Computed values

| crystal | case | method | remark | result |
|---|---|---|---|---|
| the reaction CCHC(C)CHCCHC* → CCHC(C)CHC* + CHC* on Ru(10-11) | - | RPBE//rev-vdW-DF2 | not checked against measurements | reaction energy (each species adsorbed separately) -0.14 eV |
| clean Mo(110) | reaction Ru(EtCp)(NC4H4) → C11H12NRu* + H* (by C-H scission; Ru(EtCp)(NC4H4) = (ethylcyclopentadienyl)(pyrrolyl)ruthenium), 1.12 nm² cell | r2SCAN+rVV10 | not checked against measurements | reaction energy (from the separated reactants to the adsorbed products, with the surface annealed) -5.29 eV |